DFT results

Formula & Space group & System & Method & Remark & Result \\
\hline
FeNiSe4 & C2/m & freestanding sheet, 2-layer & HSE06 & - & vacuum work function 5.33 eV \\
MgAgCl3 & R-3 & - & HSE06 & - & calculated minimum vertical band gap 4.651 eV \\
Ti3VC2N2 (010) & C2/m & 6.0 Å thin film & r²SCAN+D3(BJ) & doubtful: the average over energy may be far from the value at the Fermi level itself, and can even change the other way & electronic DOS in a window of about ±0.2 eV centered on the Fermi energy 0.460 states/eV per atom \\
Pd6Au5Al (001) & Immm & 18.7 Å thin film & HSE06 & - & vacuum work function 5.07 eV \\
MgZnPb4Sn4Te10 & Pm & - & PBEsol & - & heat of formation -0.35 eV per atom \\
CoPt2 & I4/mmm & - & r²SCAN+rVV10 & - & electronic DOS in a window of about ±0.2 eV centered on the Fermi energy 0.669 states/eV per atom; average Fermi velocity 5.474 10⁵ m/s; degree of spin polarisation around EF -49.13 %; maximum local spin moment 2.245 Bohr magnetons \\
Ba2Se3S & P1 & - & HSE06 & - & heat of formation -1.57 eV per atom \\
Sr2Pd2Ga & Immm & - & LDA & - & calculated E_gap 0.00 eV \\
TeAsI & P2_1/m & freestanding sheet, 4-layer & r²SCAN+D3(BJ) & - & cleavage energy 0.27 J m-2 \\
SrSc4Zn5 (101) & P4/mmm & 10.0 Å thin film & r²SCAN+SOC & - & electronic DOS in a window of about ±0.2 eV centered on the Fermi energy 0.934 states/eV per atom \\
Rb2NaMnH6 & P-3m1 & (11-20) surface, 8.9 Å film & r2SCAN & - & VBM depth below vacuum 1.95 eV \\
Y8GaGe3Te4 & R-3m & - & HSE06 & - & electronic DOS in a window of about ±0.4 eV centered on the Fermi energy 0.307 states/eV per atom \\